First-principles data

[PBEsol + dilute-defect thermodynamics] dihafnium silicide (space group I4/mcm, no. 140), Hf-rich by 0.2 at.% (remark: the same calculation in r2SCAN missed its lab check on diffusion in compounds): effective activation energy at 300 °C of diffusion by the Hf vacancy, formation plus migration (along c) = 6.88 eV, effective activation energy at 300 °C of diffusion by the Si vacancy, formation plus migration (along c) = 2.12 eV, effective activation energy at 300 °C of diffusion by the Hf antisite-vacancy pair, formation plus migration (along c) = 2.43 eV, effective activation energy at 300 °C of diffusion by the Si antisite-vacancy pair, formation plus migration (along c) = 11.93 eV, effective activation energy at 300 °C of diffusion by the divacancy, formation plus migration (along c) = 5.82 eV, effective activation energy at 300 °C of diffusion by the Si interstitial, formation plus migration (along c) = 7.04 eV